First-principles data

r2SCAN+rVV10 gives the reaction Mg(CF3COO)2* → Mg vacancy + Mg(CF3COO)2(g) at a top Mg atom (originally bonded to 5 F) on MgF2 (110) surface (surface unit cell of 1.58 nm²) (remark: not checked against measurements; a state may be metastable) a desorption energy of the etch product of 5.51 eV.

RPBE//r2SCAN+rVV10 gives the reaction Zr(SCH3)* + 3 F* → Zr vacancy + ZrF3(SCH3)(g) at a top Zr atom (originally bonded to 6 F; already out on the surface, 6.4 Å from its lattice site) on fluorinated m-ZrO2(-111) with 18.0 F/nm² (reconstructed surface, 1.33 nm² cell) (remark: not checked against measurements; the surface has many rebuilt forms, and lower ones may exist; the surface is metastable, as it has a lower form) a desorption energy of the etch product of 0.02 eV.

RPBE//r2SCAN+rVV10 predicts that the reaction W(CO)5* → W(CO)5(g) at the added W atom (originally bonded to 4 W) on W(110) with an adatom (1.77 nm² cell) (remark: not checked against measurements; a state may be metastable) has a desorption energy of the etch product of 3.44 eV.

ωB97M-V//r2SCAN+rVV10 gives the reaction Ge(hfac)4* + 4 H* (on O) → Ge vacancy holding 4 H + Ge(hfac)4(g) at a top Ge atom (originally bonded to 5 O) on pristine rutile GeO2(110) (surface unit cell of 1.43 nm²) (remark: not checked against measurements; a state may be metastable; crowded by its periodic images; sensitive to the slab's thickness) a desorption energy of the etch product of 2.42 eV.

HSE06-D3(BJ)//r2SCAN+rVV10 predicts that the reaction Cu(CF3COO)* + Cl* → Cu vacancy + CuCl(CF3COO)(g) at a top Cu atom (originally bonded to 4 Cl) on CuCl2 (001) surface (surface unit cell of 1.67 nm²) (remark: not checked against measurements; a lower magnetic state may exist; its electronic state is in doubt) has a desorption energy of the etch product of 3.06 eV.

ωB97M-V//r2SCAN+rVV10 gives the reaction Al(OiPr)2* + F* → AlF(OiPr)2(g) at the added Al atom (originally bonded to 5 F) on defective α-AlF3(01-12) surface with one AlF3 added as an ad-unit (surface unit cell of 1.92 nm²) (remark: not checked against measurements) a desorption energy of the etch product of 4.63 eV.

RPBE//r2SCAN+rVV10 predicts that the reaction AlCl3(PEt3)* + 3 H* (on O) → Al vacancy holding 3 H + AlCl3(PEt3)(g) at a top Al atom (originally bonded to 3 O) on bare alpha-Al2O3(0001) (surface unit cell of 1.37 nm²) (remark: not checked against measurements; a state may be metastable) has a desorption energy of the etch product of 0.82 eV.

ωB97M-V//r2SCAN+rVV10 predicts that the reaction Zr(CF3COO)2* + 2 F* → Zr vacancy + ZrF2(CF3COO)2(g) at a top Zr atom (originally bonded to 6 F) on ZrF4 (β polymorph), (100) surface (surface unit cell of 1.54 nm²) (remark: not checked against measurements) has a desorption energy of the etch product of 4.38 eV.

RPBE//r2SCAN+rVV10 gives the reaction NiCl2(N2H4)2* → NiCl2(N2H4)2(g) at the added Ni atom (originally bonded to 3 Ni) on Ni(111) with an adatom (1.30 nm² cell) (remark: not checked against measurements; a state may be metastable; another spin state is close in energy) a desorption energy of the etch product of 0.47 eV.

HSE06-D3(BJ)//r2SCAN+rVV10 gives the reaction NiI2* → Ni vacancy + NiI2(g) at a top Ni atom (originally bonded to 5 F) on NiF2 (110) surface (surface unit cell of 1.20 nm²) (remark: not checked against measurements) a desorption energy of the etch product of 3.27 eV.

r2SCAN+rVV10 predicts that the reaction La(PF3)2* + 3 Cl* → La vacancy + LaCl3(PF3)2(g) at a top La atom (originally bonded to 8 Cl) on LaCl3(10-10) (1.96 nm² cell) (remark: not checked against measurements; a state may be metastable) has a desorption energy of the etch product of 3.98 eV.